At the DFT-PBE level, the (001) surface of PtPd2 (space group I4/mmm) (17.8 Å film) shows a mean NN distance of 2.782 Å, a slab thickness d between the centres of the outermost atoms of 15.70 Å and a shortest interatomic distance of 2.771 Å.
According to DFT (LDA), the (11-20) face of Ba2N (dibarium nitride) (space group R-3m, No. 166) (d_slab = 7.9 Å) (remark: doubtful) has an electron work function of 0.7 eV.
At the DFT (LDA) level, the (100) surface of Sc5AlN6 (space group C2/m) (13.4 Å film) shows a conduction band minimum below the vacuum level of 3.7 eV.
According to DFT-PBE, the (110) face of ordered K0.5Na0.5Au (space group P4/mmm, No. 123) (d_slab = 5.3 Å) has an electron work function of 2.8 eV.
At the PBE0@PBE level, a thin film exposing the (0001) face of Ge3N4 (trigermanium tetranitride) (roughly 8 angstroms thick) shows a theoretical Eg^dir of 2.581 eV.
According to DFT-PBE, a H_i^0 center in ordered W0.5Mo0.5O3 (space group Amm2, No. 38) (32-atom host supercell) (remark: doubtful) has a total spin moment per cell of 0.000 Bohr magnetons and a maximum local spin moment of 0.000 Bohr magnetons.
According to DFT-HSE06, the (11-20) face of ordered Sc0.5In0.5N (space group R-3m, No. 166) (d_slab = 8.2 Å) has a valence band maximum below the vacuum level of 4.3 eV.
At the Stillinger-Weber (force field) level, ordered ZnS0.8Se0.2 (space group R3m, No. 160) shows an atomic volume of 20 Å3/atom.
According to DFT (LDA), ZnPtSc2 (space group Fm-3m, No. 225) has a D(E) averaged from about 0.2 eV below to about 0.2 eV above EF of 0.571 states/eV per atom and an average electron speed at the Fermi level of 4.283 10⁵ m/s.
At the DFT-PBEsol level, the (010) surface of TaNbP4 (space group Cm) (9.7 Å film) shows an electron work function of 4.5 eV.
At the r2SCAN+rVV10 level, a free-standing 2D crystal of ordered InSe0.5S0.5 (space group R3m, No. 160) (4-layer-thick film) (remark: doubtful) shows a valence band maximum below the vacuum level of 6.1 eV.
According to DFT-PBE, a Bi_Se center in a sheet of WSSe (with 14.3% bismuth) has a theoretical widest band gap in the vicinity of the Fermi level of 1.474 eV and a theoretical highest occupied to lowest unoccupied eigenvalue gap of 0.000 eV.